crystal & case & method & remark & result \\
\hline
uncovered (111) face of CoSi$_2$ with a terminal silicon–cobalt–silicon trilayer & surface Co atom (bonded to 7 Si, and to Si of the adsorbate; 0.5 Å below the adsorbate-free surface's top heavy atom; one of 2 alike) beside reacted trisilylamine (split into H7NSi3 (on Co and Si), H (on Co) and H (on Co and Si)), coverage 0.91 per nm² & r2SCAN ΔSCF on r2SCAN+rVV10 geometries & its lab check passed, but had no case like this; other products may be lower & core-level Co 2p3/2 binding-energy shift (relative to the substrate's own line) 0.33 eV; initial-state part of the Co 2p3/2 shift (relative to the substrate's own line) 0.35 eV; final-state (screening) part of the Co 2p3/2 shift (relative to the substrate's own line) -0.02 eV \\
uncovered (0001) face of cobalt & surface Co atom (bonded to 9 Co, and to O of the adsorbate; 0.1 Å above the adsorbate-free surface's top heavy atom; one of 2 alike) beside intact adsorbed MeCHO, coverage 1.19 per nm² & RPBE ΔSCF on r2SCAN+rVV10 geometries & about the mean of a spin-split line & core-level Co 2p3/2 binding-energy shift (relative to the substrate's own line) -0.15 eV \\
clean C54 TiSi$_2$(001) surface & Co atom (bonded to 7 C, and to Si and Ti of the surface) of intact adsorbed CoCp(CO)2, coverage 0.64 per nm² & RPBE ΔSCF on r2SCAN+rVV10 geometries & not checked against measurements; the thin slab distorts; the surface is metastable, as it has a lower form; at best metastable, as a reacted form is lower; a bond of the surface opens; less sure for a transition metal in a compound & core-level Co 2p3/2 binding-energy shift (relative to Co bonded to 7 C in gaseous CoCp(CO)2, after adding the adsorbate-free surface's work function) -3.28 eV \\
uncovered (111) face of iridium & Co atom (in C6H5CoO; bonded to 6 C, and to 3 Ir of the surface) of the adsorbed product of the step CoCp(CO)2 → Co(C5H5)(CO)* + CO*, coverage 0.98 per nm² & RPBE ΔSCF on r2SCAN+rVV10 geometries & not checked against measurements; the product may have lower forms; less sure for a transition metal in a compound & core-level Co 2p3/2 binding-energy shift (relative to Co bonded to 7 C in gaseous CoCp(CO)2, after adding the adsorbate-free surface's work function) -2.29 eV \\
half-monolayer (2×1) phase of O in triply coordinated sites on Mo(110) & Co atom (bonded to 7 C) of intact adsorbed CoCp(CO)2, coverage 0.89 per nm² & PBEsol ΔSCF on r2SCAN+rVV10 geometries & not checked against measurements; less sure for a transition metal in a compound & core-level Co 2p3/2 binding-energy shift (relative to Co bonded to 7 C in gaseous CoCp(CO)2, after adding the adsorbate-free surface's work function) -2.03 eV \\
Si(100)-(2×1), with one F on each dimer atom & Co atom (in C7H5CoO2; bonded to 7 C) of reacted CoCp(CO)2 (inserted into a surface Si-Si bond), coverage 0.85 per nm² & HSE06 ΔSCF on r2SCAN+rVV10 geometries & not checked against measurements; other products may be lower; less sure for a transition metal in a compound & core-level Co 2p3/2 binding-energy shift (relative to Co bonded to 7 C in gaseous CoCp(CO)2) -0.39 eV \\
α-cristobalite SiO$_2$(101) surface with 4.9 single silanol groups per nm² & Co atom (in a molecule with no bond to the surface; bonded to 7 C) of intact adsorbed CoCp(CO)2, coverage 0.61 per nm² & PBEsol ΔSCF on r2SCAN+rVV10 geometries & not checked against measurements; less sure for a transition metal in a compound & core-level Co 2p3/2 binding-energy shift (relative to Co bonded to 7 C in gaseous CoCp(CO)2) 0.36 eV \\
hydroxylated (-111) surface of monoclinic HfO$_2$ with 2.3 terminal and 2.3 bridging OH groups per nm² & Co atom (bonded to 7 C, and to Hf of the surface) of intact adsorbed CoCp(CO)2, coverage 0.76 per nm² & HSE06 ΔSCF on r2SCAN+rVV10 geometries & not checked against measurements; a bond of the surface opens; less sure for a transition metal in a compound & core-level Co 2p3/2 binding-energy shift (relative to Co bonded to 7 C in gaseous CoCp(CO)2) -1.28 eV \\
pristine RuAl(110) & Co atom (bonded to 5 C and Co) of intact adsorbed dicobalt hexacarbonyl tert-butylacetylene, coverage 1.00 per nm² & RPBE ΔSCF on r2SCAN+rVV10 geometries & not checked against measurements; at best metastable, as a reacted form is lower; less sure for a transition metal in a compound & core-level Co 2p3/2 binding-energy shift (relative to Co bonded to 5 C and Co in gaseous CCTBA, after adding the adsorbate-free surface's work function) -2.10 eV \\
gaseous dicobalt hexacarbonyl tert-butylacetylene (CCTBA) & Co atom (bonded to 5 C and Co; one of 2 alike), isolated molecule & HSE06 ΔSCF on r2SCAN+rVV10 geometries & less sure for a transition metal in a compound & core-level Co 2p3/2 binding-energy shift (relative to Co bonded to 7 C in gaseous CoCp(CO)2) 0.16 eV \\
gaseous tricarbonyl(nitrosyl)cobalt (Co(CO)3(NO)) & Co atom (bonded to N and 3 C), isolated molecule & HSE06 ΔSCF on r2SCAN+rVV10 geometries & less sure for a transition metal in a compound & core-level Co 2p3/2 binding-energy shift (relative to Co bonded to 7 C in gaseous CoCp(CO)2) 1.09 eV \\
H/Ru(0001) (1 ML, fcc hollow) & Co atom (in C3H2CoNO4; bonded to H, 3 C and N, and to Ru of the surface) of reacted Co(CO)3(NO) (turned into C3HCoNO4 (with H from the slab, on H and Ru)), coverage 0.99 per nm² & RPBE ΔSCF on r2SCAN+rVV10 geometries & not checked against measurements; other products may be lower; less sure for a transition metal in a compound & core-level Co 2p3/2 binding-energy shift (relative to Co bonded to N and 3 C in gaseous Co(CO)3(NO), after adding the adsorbate-free surface's work function) -2.67 eV \\